r2SCAN+rVV10 run on 3-layer stack of H-MoTe2 in AbA BcB AbA stacking, sites lettered from the bottom, anions in capitals (remark: not checked against measurements) finished: electrostatic potential offset of layer 2 relative to layer 1 (averaged over each layer's atoms, layers labelled from the bottom) = -41.9 mV, areal density of electrons transferred upward from layer 1 to layer 2 = 1.44 ×10¹² cm⁻², electrostatic potential offset of layer 3 relative to layer 2 (averaged over each layer's atoms, layers labelled from the bottom) = 41.9 mV, areal density of electrons transferred upward from layer 2 to layer 3 = -1.44 ×10¹² cm⁻²